DFT results

Calculations on the indium gallium selenide In₃GaSe₄ (space group P3m1) (-1.5% strain applied along the [11̄00] axis) with PBE+D3(BJ) yield an effective mass of electrons of 0.08 m_0.
Calculations on SnHfGe₂O₈ (space group I4̄) (+1.6% strain applied along the [001] axis) with GGA-PBEsol yield an effective mass of electrons of 0.28 m_0.